At the r²SCAN level, YNbO4 (space group P2/c, no. 13) shows a crystallographic density Dx of 5.568 g cm⁻³, a mean NN distance of 1.968 Å, a unit-cell parameter a of 5.106 Å, a unit cell dimension b of 5.430 Å, a lattice constant c of 5.313 Å and a cell angle beta (conventional cell) of 95.66 degrees. In experiments on YNbO4 (β-fergusonite, C2/c), the density is 5.57 g/cm³ (calculated from cell).

According to BLYP+D3(BJ), BN (space group F-43m, no. 216) ((111) in-plane biaxial strain of -0.5%) has an E_strained − E_unstrained of 0.988 meV atom⁻¹ and a mean in-plane stress (negative in compression) of -5.311 GPa.